{"formula": "Co7AgNi2", "sg": "P3m1", "xc": "MACE-MPA-0 (machine-learned potential)", "G_Hill [GPa]": 75.74, "Young's modulus (Voigt–Reuss–Hill average) [GPa]": 198.3, "elastic stiffness constant C11 [GPa]": 298.5, "elastic stiffness constant C12 [GPa]": 138.9, "elastic stiffness constant C13 [GPa]": 88.76, "elastic stiffness constant C33 [GPa]": 330.9}
{"formula": "Li3NpO4", "sg": "Fmmm", "xc": "SevenNet-l3i5 (machine-learned potential)", "G_Hill [GPa]": 46.78, "Young's modulus (Voigt–Reuss–Hill average) [GPa]": 119.1, "ν_VRH": 0.273, "longitudinal wave speed cL in a polycrystal [km s⁻¹]": 4.880, "transverse sound velocity vt of the polycrystalline aggregate [km s⁻¹]": 2.728, "Debye temperature derived from elastic moduli [K]": 411.2}
{"formula": "Cs2Li2HfS4", "sg": "C222", "xc": "PET-MAD-S 1.6 (machine-learned potential)", "G_Hill [GPa]": 12.44, "Young's modulus (Voigt–Reuss–Hill average) [GPa]": 30.96, "ν_VRH": 0.244, "longitudinal wave speed cL in a polycrystal [km s⁻¹]": 3.120, "transverse sound velocity vt of the polycrystalline aggregate [km s⁻¹]": 1.815, "Debye temperature derived from elastic moduli [K]": 195.9}
{"formula": "W2MoGa2", "sg": "P4/mbm", "xc": "PET-OMAD-S (machine-learned potential)", "G_Hill [GPa]": 102.2, "Young's modulus (Voigt–Reuss–Hill average) [GPa]": 266.6, "elastic stiffness constant C11 [GPa]": 328.1, "elastic stiffness constant C12 [GPa]": 192.8, "elastic stiffness constant C13 [GPa]": 175.3, "elastic stiffness constant C33 [GPa]": 309.6}